[HISS] C on O's site near the interface of amorphous SiO2 on amorphous InGaZnO4, 5.4 Å into the amorphous InGaZnO4 from interface 1 (remark: one site in one model; the glass itself may hold the carrier; includes a wider rearrangement of the stack; a lower state of another sort isn't counted; an unsure charge correction; its depth differs with its charge; the same calculation in HSE06 missed its lab check): thermodynamic transition level ε(+6/+4) relative to the valence band maximum of amorphous InGaZnO4 = 2.71 eV
[r²SCAN+rVV10 on rescaled r²SCAN geometries] tantalum disilicide (TaSi2) (space group #180), carbon at an interstitial site, most stable site, C next to 2 Si and 1 Ta, C taken from diamond (remark: not checked against measurements): solution energy E_sol excluding zero-point energy = 3.50 eV
[HSE06] an O vacancy with added S near the interface of orthorhombic Hf0.5Zr0.5O2(100) on amorphous SiO2, 0.3 Å into the orthorhombic Hf0.5Zr0.5O2 from interface 1 (remark: one site in one model): net spin magnetic moment in charge state +2 = 0.00 Bohr magnetons, S–O bond length, the shortest bond of the S atom, in charge state +2 = 1.715 Å, q_IAO(S), charge state +2 = 0.06 e
[HSE06] copper(I) oxide (Cu2O) (space group #224), zinc-chlorine pair (Zn_{Cu}–Cl_{O}), in its lowest form at each charge (remark: not checked against measurements): lowest eigenvalue of the elastic dipole tensor in charge state 0 (positive for lattice expansion) = 1.7 eV, median of the three elastic dipole tensor eigenvalues for the defect with charge 0 (positive when the crystal tends to expand) = 5.2 eV, largest eigenvalue of the defect force-dipole tensor at charge 0 (positive when the defect expands the lattice) = 9.6 eV
[optB86b-vdW on r²SCAN geometries] rhodium silicide (RhSi) (space group #62), calcium-for-rhodium substitution, rich limits set by the pure elements or spontaneous vacancies, ignoring other compounds (remark: not checked against measurements): defect formation energy of dissolved Ca, Rh-rich chemical potentials, bulk Ca reference = 3.08 eV, defect formation energy of dissolved Ca, Si-rich chemical potentials, bulk Ca reference = 1.51 eV
[transition-state theory with Eckart tunneling on CCSD(T)//ωB97X-D3(BJ)] gas-phase conversion of MoCl4 to Mo(PH2)Cl3 via protonolysis by PH3 with release of HCl (remark: the same calculation in ωB97M-V missed its lab check on rates; its basis overbinds saddles with such heavy atoms, so the barrier is probably too low): log10(k∞/cm³ molecule⁻¹ s⁻¹) at 100 °C = -26.1, log10(k∞/cm³ molecule⁻¹ s⁻¹) at 200 °C = -23.3, log10(k∞/cm³ molecule⁻¹ s⁻¹) at 300 °C = -21.5, log10(k∞/cm³ molecule⁻¹ s⁻¹) at 400 °C = -20.1
[HSE06 on r²SCAN geometries] amorphous 3:1:1 indium-gallium-zinc oxide, In atom (neighbours O at 2.10, 2.14, 2.17, 2.19, 2.35 and 2.43 Å; nearest metal Ga at 2.87 Å; 2.62 Å from the defect) at interstitial H (charge +1; as a hydroxyl; nearest metals Zn at 2.3 Å, In at 2.6 Å, In at 2.6 Å, In at 2.6 Å and In at 3.0 Å) (remark: such values missed their lab check, which had only other elements; a learned potential made the glass; the structure isn't a minimum in HSE06; includes a lasting rearrangement of the glass): ¹¹⁵In quadrupolar coupling constant C_Q = -250 MHz, quadrupolar asymmetry parameter ηQ = 0.69
[HSE06 (relaxed in HSE06)] interstitial O in amorphous Ga-Zn-O with an Ga/Zn atomic ratio of 1/1, at a site where it rests at charge 0 as a peroxide ion, with O bonded to Zn at 1.96 Å, Zn at 2.07 Å, and O bonded to Zn at 2.03 Å, Zn at 2.16 Å, Zn at 2.19 Å, Zn at 2.42 Å, Fermi level at the conduction band minimum, against ½O2 (remark: a learned potential made the glass; not checked against measurements, and a related check on crystals missed; one site in one model; may include the glass's own relaxation; a lower form of another sort isn't counted): E^f (q = -1) = -0.33 eV
[r²SCAN+rVV10] H-passivated Si0.5Ge0.5(100)-2×1 surface with one H atom per dimer atom, loss peak (mostly the Si-H stretch of SiH bonded to three Ge) in the infrared difference spectrum (after less before, reacting groups only, field normal to the surface, 20 cm-1 line width) of the step Si-H* + SiMe3(NMe2) → Si-SiMe3* + HNMe2, 1.2 nm² cell (remark: not checked against measurements; one random arrangement of the alloy; the product may have lower forms): magnitude of the negative IR difference peak per cell, as the intensity of one line of equal height = 18 km/mol
[r2SCAN] molybdenum monocarbide (MoC) (space group #187), iron diffusion via vacancies, on Mo's site, paired with a vacancy of Mo, rich limits set by the pure elements or spontaneous vacancies, ignoring other compounds (remark: this method missed its lab check; diffusion in real samples may be far faster): Mo-rich activation energy for diffusion via equilibrium vacancies = 8.57 eV, C-rich activation energy for diffusion via equilibrium vacancies = 8.15 eV
[ωB97X-D3(BJ)] vapor-phase ligand metathesis of Ta(CH3O)5 with SiH2Cl2 giving Ta(CH3O)4Cl and SiH2ClOCH3: length of the reacting Ta–O bond in the first reactant = 1.92 Å, MBO(Ta–O) for the reacting bond in the first reactant = 1.05, first reactant's Hirshfeld charge on tantalum = 0.87 e, reacting Si-Cl bond distance in reactant 2 = 2.04 Å, Mayer bond order (MBO) of the reactive Si–Cl bond in the second reactant = 1.18, charge on the silicon centre in the second reactant by Hirshfeld partitioning = 0.35 e
[HSE06-D3(BJ)//r²SCAN+rVV10] hydroxylated MgO(111), with 13.1 bridging OH per nm², etch step *Mg + *OH + HCl(g) + H2O(g) → *Mg-Cl + H2O(g) + H2O(g) (HCl turning OH into H2O, with H2O as the proton's relay), 0.91 nm² cell (remark: not checked against measurements): reaction energy from separated reactants to separated products = -0.55 eV, energy change on forming the adsorbed products from the separated reactants = -1.22 eV, E(both gaseous products desorbed) − E(both adsorbed) = 0.67 eV
[PBE0-D3(BJ)//ωB97X-D3(BJ)] vapor-phase ligand metathesis of Ti(CH3)2I2 with Al(CH3)3 giving Ti(CH3)3I and Al(CH3)2I (remark: not checked against measurements; the saddle lies below the separated products; a lower saddle may exist; part of the path wasn't followed, so the barrier may be higher): relative enthalpy ΔH of the singlet TS at 298 K (separated reactants as zero) = 12.0 kJ/mol
[RPBE on r²SCAN+rVV10 geometries] a shorted capacitor of polar (Pca21) Hf0.5Zr0.5O2 (001) between Ni(111) electrodes, 8 cation planes thick, ordered alloy, fcc Ni strained to fit the film, abrupt single-domain model, polarization counted from cubic fluorite (remark: the same calculation in r2SCAN+rVV10 missed its lab check; includes any change in the interface's bonding): change in the interfacial barrier EC − EF on ferroelectric switching (P away from minus toward the electrode) = -0.69 eV
[transition-state theory on PBEsol with r²SCAN+rVV10's prefactor] single Bi atom adsorbed on monolayer MoSe2 (remark: the same calculation in r2SCAN+rVV10 missed its lab check on barriers; a closer site of lower spin may have been missed; only a scale, as the barrier is under 3 kT): site-to-site jump frequency per path along the easiest direction at 25 °C = 4.3e+10 s⁻¹, site-to-site jump frequency per path along the easiest direction at 100 °C = 6.9e+10 s⁻¹, site-to-site jump frequency per path along the easiest direction at 250 °C = 1.2e+11 s⁻¹, site-to-site jump frequency per path along the easiest direction at 400 °C = 1.6e+11 s⁻¹
[HSE06] HZO (HfZrO4) (space group #7), lanthanum-for-zirconium substitution, net spin 1 μB at charge 0 and 0 μB at charge -1 (remark: the same atoms are lower as another defect; such values missed their lab check): effective phonon energy ħΩ in charge state 0, along the 0/-1 configuration coordinate = 32 meV, structural relaxation energy of the q = -1 state from the atomic positions of the q = 0 state = 1.56 eV, Huang–Rhys factor on the q = -1 potential energy surface, starting from the q = 0 structure = 40, effective phonon energy ħΩ in charge state -1, along the 0/-1 configuration coordinate = 35 meV, luminescence band width at 0 K for capture of an electron by the defect with charge 0 = 0.65 eV